With r²SCAN+D3(BJ), we obtain for monoclinic ordered Hf0.25Ti0.25Zr0.5S0.5Se1.5 (Pm) (1 + 1 superlattice) an average distance from Hf to its 6 nearest neighbors of 2.631 Å and an average distance from Ti to its 6 nearest neighbors of 2.561 Å.